Computed values

HfRuNiAl in F-43m, no. 216 by RPA@PBEsol (remark: doubtful: it includes the strain energy of another functional's geometry) => E_f -0.63 eV/atom
CaNiGeSi2 in I4mm by optB88-vdW => E_f -0.45 eV/atom